Calculated properties

- MoLu2O6 (#13): r²SCAN+U total magnetic moment per atom 0.0 μB per atom
- Cs2TlScB2O6 (#4): r2SCAN total magnetic moment per atom 0.0 μB per atom